[at 1550 nm, r2SCAN carried to HSE06's gap by Miller's rule] wurtz-kesterite Li2ZnSnS4: highest phase-matchable effective SHG coefficient at 1550 nm = 3.76 pm/V, d_max (all polarizations parallel, 1550 nm) = 10.29 pm/V, powder d_eff (λ = 1550 nm) = 5.15 pm/V, NLO FOM d²/n³ (phase-matched, 1550 nm) = 1.51 pm²/V²